crystal; symmetry; system; method; remark; result
ZrI2; -; Cl substituting for I (site 1 of 2) in a sheet, 1 in 24; DFT-PBEsol; -; ionization energy 4.1 eV
lanthanum copper oxide LaCu2O4; I4_1/a; -; DFT-PBEsol; -; "DOS within ~0.4 eV of E_F 0.397 states/eV per atom; spin polarisation of the electronic states near the Fermi level 10.06 %; largest atomic spin magnetic moment 0.233 Bohr magnetons"
Sr4Ir4Ga2SiGe; I4mm; -; hybrid DFT (HSE06); doubtful: it includes the strain energy of another functional's geometry; Sr2Ir2GaGe–Sr2Ir2GaSi mixing energy (P4mm endmembers as reference) -0.938 meV/atom
indium gallium aluminum phosphide InGaAl3P5; P1; cadmium substituting for aluminum (Cd_Al) (site 2 of 3), 1 in 12; PET-MAD-S 1.6 (machine-learned potential); -; substitution energy E_sub 1.5 eV
indium gallium antimonide In3Ga2Sb5; I-4m2; -; MACE-MPA-0 (machine-learned potential); -; lowest zone-centre optic mode frequency (negative when imaginary) 38.37 cm^-1
UCuGa intermetallic; P6_3/mmc; -; DFT (r2SCAN); -; "DOS within ~0.2 eV of E_F 0.893 states/eV per atom; spin polarisation of the electronic states near the Fermi level 48.31 %; largest atomic spin magnetic moment 2.644 Bohr magnetons"
Pt8Zn4SiGe3; Cm; -; MACE-MPA-0 (machine-learned potential); -; atomic volume 17 Å^3/atom
Pt3Cu2 intermetallic; P-3m1; (10-10) slab, 7.0 Å film; hybrid DFT (HSE06); -; WF 5.0 eV